| formula | system | method | remark | result |
|---|---|---|---|---|
| a-Si<sub>3</sub>N<sub>4</sub> (4.3 F nm⁻², 4.3 NH nm⁻²) | etch step (*N)3SiF + HF(g) + H2O(g) → (*N)2SiF2 + *NH + H2O(g) (HF breaking the Si-N back bond, with H2O as the proton's relay), at the Si that starts bonded to F at 1.58, N at 1.73, N at 1.77 and N at 1.80 Å, whose 1.77 Å bond breaks, 1.16 nm² cell | r²SCAN+rVV10 | not checked against measurements; a better way to the gas may need less; its edge-sharing tetrahedra may be unusually reactive; one patch of a glass that a learned potential made; one site of one small amorphous model; the surface is metastable, as it has a lower form | desorption energy of the gas-phase product 0.41 eV |
| bare amorphous HfO2 | etch step *Hf + *OH + HBr(g) → *Hf-Br + H2O(g) (HBr turning OH into H2O; once the site has reacted with 1 HBr), 1.19 nm² cell | HSE06-D3(BJ)//r²SCAN+rVV10 | not checked against measurements; a better way to the gas may need less; one patch of a glass that a learned potential made | E<sub>des</sub> of the gaseous product 0.75 eV |
| Si(100)-(2×1):F with one F per dimer atom | etch step (*Si)2(*SiF)Si• + Br2(g) → (*Si)2(*SiF)SiBr + Br(g) (the dangling bond taking Br from Br2), 1.18 nm² cell | RPBE//r²SCAN+rVV10 | not checked against measurements; other bonds change too | desorption energy of the gas-phase product 1.09 eV |
| Si(001)-2x1:Cl | reaction GeH4(g) + Cl* → GeH3* + HCl(g) (exchange with a surface group; the two bonds swap partners) at a surface Ge atom next to Ge, 2.36 nm² cell | RPBE//r²SCAN+rVV10 | not checked against measurements; includes a rearrangement after desorption | product desorption energy -0.93 eV |